First-principles data

Q: What does rev-vdW-DF2 give for the elementary step cyclo[CCH(O)CH2CH2CCHCH2CH2]* + O* -> cyclo[CCH(O)CH2CH2CCHCH2CH]* + OH* on the Ru(0001) surface?
A: The C-H distance in the transition state (breaking bond) is 1.45 Å, the H-O distance in the transition state (forming bond) is 1.22 Å, the magnitude of the transition state's imaginary frequency (rigid slab) is 1303 cm-1, the net Bader charge on the adsorbate in the transition state is -1.75 e and the zero-point correction to the forward barrier is -0.14 eV.

Q: What does rev-vdW-DF2 give for the reaction (MeCp)* → cyclo[C(CH2)CHCHCHCH]* + H* on Rh(211)?
A: The C-H distance in the transition state (breaking bond) is 1.46 Å, the magnitude of the transition state's imaginary frequency (rigid slab) is 667 cm-1, the net Bader charge on the adsorbate in the transition state is -0.14 e and the zero-point correction to the forward barrier is -0.14 eV.